cubic Ga2NNb3 in P4132
functional: r2SCAN
absorption cross section per particle volume (C_abs/V) for a small sphere immersed in water, 400 to 700 nm: 12 μm²/μm³
absorption cross section per particle volume (C_abs/V) for a small sphere immersed in water, 700 to 1350 nm: 4.7 μm²/μm³

Sc5Mg2Pt2Ag in P4/mbm
functional: r2SCAN
absorption cross section per particle volume (C_abs/V) for a small sphere immersed in water, 400 to 700 nm: 24 μm²/μm³
absorption cross section per particle volume (C_abs/V) for a small sphere immersed in water, 700 to 1350 nm: 6.6 μm²/μm³

orthorhombic BMgRh2 in Pmma
functional: r2SCAN
absorption cross section per particle volume (C_abs/V) for a small sphere immersed in water, 400 to 700 nm: 19 μm²/μm³
absorption cross section per particle volume (C_abs/V) for a small sphere immersed in water, 700 to 1350 nm: 6.9 μm²/μm³

monoclinic Ga4InPt in P21/m
functional: r2SCAN
absorption cross section per particle volume (C_abs/V) for a small sphere immersed in water, 400 to 700 nm: 9.0 μm²/μm³
absorption cross section per particle volume (C_abs/V) for a small sphere immersed in water, 700 to 1350 nm: 2.3 μm²/μm³

orthorhombic Si2Y3Zn9 in Immm
functional: r2SCAN
absorption cross section per particle volume (C_abs/V) for a small sphere immersed in water, 400 to 700 nm: 13 μm²/μm³
absorption cross section per particle volume (C_abs/V) for a small sphere immersed in water, 700 to 1350 nm: 5.1 μm²/μm³

monoclinic As2BaNi2 in C2/c
functional: r2SCAN
absorption cross section per particle volume (C_abs/V) for a small sphere immersed in water, 400 to 700 nm: 26 μm²/μm³
absorption cross section per particle volume (C_abs/V) for a small sphere immersed in water, 700 to 1350 nm: 8.2 μm²/μm³

monoclinic Au3Hf2Pd4 in C2/m
functional: r2SCAN
absorption cross section per particle volume (C_abs/V) for a small sphere immersed in water, 400 to 700 nm: 11 μm²/μm³
absorption cross section per particle volume (C_abs/V) for a small sphere immersed in water, 700 to 1350 nm: 6.0 μm²/μm³

orthorhombic AlAs2Ni5 in Immm
functional: r2SCAN
absorption cross section per particle volume (C_abs/V) for a small sphere immersed in water, 400 to 700 nm: 21 μm²/μm³
absorption cross section per particle volume (C_abs/V) for a small sphere immersed in water, 700 to 1350 nm: 4.7 μm²/μm³